DFT results

We ran r²SCAN on an O atom (bonded to 3 Ga; 3.87 Å from the defect) at interstitial H (charge -1; as H on metal; nearest metals Ga at 1.6 Å, Ga at 2.3 Å, Ga at 2.4 Å, Ga at 2.9 Å and In at 3.2 Å) in amorphous indium gallium oxide with an atomic In:Ga ratio of 1:5 (remark: such values missed their lab check; a learned potential made the glass; usually not the lowest form at this charge) and found that its ¹⁷O NMR quadrupolar coupling parameter C_Q is 6.57 MHz and its quadrupole asymmetry parameter η is 0.52.

When an O atom (bonded to 2 Ga and 1 Zn; 3.71 Å from the defect) at interstitial H (charge +1; as a hydroxyl; nearest metals Ga at 2.3 Å, Zn at 2.6 Å, Zn at 2.6 Å, Ga at 3.0 Å and Zn at 3.3 Å) in amorphous Ga-Zn oxide (Ga:Zn = 2:1) is calculated with r²SCAN (remark: such values missed their lab check; a learned potential made the glass), the ¹⁷O NMR quadrupolar coupling parameter C_Q is 4.48 MHz and the quadrupole asymmetry parameter η is 0.41.